{"formula": "In3Ga3SSe5", "sg": "Cm", "case": "2D sheet, 1 layer", "xc": "HSE06+D3", "mean nearest-neighbour (NN) spacing [Å]": 2.489, "thickness between the outermost atoms [Å]": 5.419, "lattice constant a [Å]": 3.852, "lattice constant b [Å]": 20.08}
{"formula": "ordered GaP0.6As0.4 (100) surface", "sg": "Imm2", "case": "7.8 Å film", "xc": "HSE06 hybrid DFT", "mean nearest-neighbour (NN) spacing [Å]": 2.359, "geometric slab thickness excluding atomic radii [Å]": 6.529, "min. internuclear distance [Å]": 2.328}
{"formula": "MgLaRhSi2", "sg": "I-4m2", "case": "(100) surface, 4.1 Å film", "xc": "r2SCAN meta-GGA", "mean nearest-neighbour (NN) spacing [Å]": 2.561, "geometric slab thickness excluding atomic radii [Å]": 3.703, "min. internuclear distance [Å]": 2.372}
{"formula": "Sc3Cu", "sg": "Pnma", "case": "(010) surface, 8.7 Å film", "xc": "r2SCAN meta-GGA", "mean nearest-neighbour (NN) spacing [Å]": 2.572, "geometric slab thickness excluding atomic radii [Å]": 7.370, "min. internuclear distance [Å]": 2.545}
{"formula": "CsCuF3 (cesium copper fluoride)", "sg": "P4/mbm", "case": "(101)-oriented surface, 6.7 Å film", "xc": "r2SCAN meta-GGA", "mean nearest-neighbour (NN) spacing [Å]": 2.086, "geometric slab thickness excluding atomic radii [Å]": 6.330, "min. internuclear distance [Å]": 1.799}
{"formula": "AuCu3-type YSn3 (111) surface", "case": "8.0 Å film", "xc": "r2SCAN meta-GGA", "mean nearest-neighbour (NN) spacing [Å]": 3.203, "geometric slab thickness excluding atomic radii [Å]": 5.592, "min. internuclear distance [Å]": 3.131}
{"formula": "Ba2PdGa2", "case": "(001) film, about 11 Å thick (on the ordered crystal's own axes), with Al for the outermost Ga", "xc": "DFT (PBEsol)", "mean nearest-neighbour (NN) spacing [Å]": 2.847, "thickness between the outermost atoms [Å]": 8.379, "nearest-neighbor distance between a substituted site and the rest of the film [Å]": 2.478}
{"formula": "Mg5Hf3", "sg": "P4/mmm", "case": "(110) surface, 8.8 Å film", "xc": "r2SCAN meta-GGA", "mean nearest-neighbour (NN) spacing [Å]": 3.072, "geometric slab thickness excluding atomic radii [Å]": 6.752, "min. internuclear distance [Å]": 2.969}
{"formula": "MgZn5Se4Te2 (10-10) surface", "sg": "P31m", "case": "12.4 Å film", "xc": "HSE06 hybrid DFT", "mean nearest-neighbour (NN) spacing [Å]": 2.475, "geometric slab thickness excluding atomic radii [Å]": 10.98, "min. internuclear distance [Å]": 2.381}
{"formula": "Nb2CSi", "sg": "P63/mmc", "case": "(11-20) surface, 4.8 Å film", "xc": "r2SCAN meta-GGA", "mean nearest-neighbour (NN) spacing [Å]": 2.225, "geometric slab thickness excluding atomic radii [Å]": 3.375, "min. internuclear distance [Å]": 2.069}
{"formula": "intermetallic Mg4RhPd2Au (11-20) surface", "sg": "R-3m", "case": "11.1 Å film", "xc": "r2SCAN meta-GGA", "mean nearest-neighbour (NN) spacing [Å]": 2.667, "geometric slab thickness excluding atomic radii [Å]": 9.294, "min. internuclear distance [Å]": 2.594}
{"formula": "RhSn4", "sg": "I41/acd", "case": "(110) surface, 4.4 Å film", "xc": "r2SCAN meta-GGA", "mean nearest-neighbour (NN) spacing [Å]": 2.639, "geometric slab thickness excluding atomic radii [Å]": 3.720, "min. internuclear distance [Å]": 2.603}